At the HSE06 on r²SCAN+rVV10 geometries level, an unsupported (010) nanosheet comprising 6 cationic layers of orthorhombic Pca21-Hf₀.₅Zr₀.₅O₂ (polar c axis, alternating Hf and Zr planes, 1×2 supercell, clean surfaces) (remark: not checked against measurements; it may have no barrier to the lower form; only metastable) shows an absolute difference in E_vac between the top and bottom surfaces of 0.84 eV.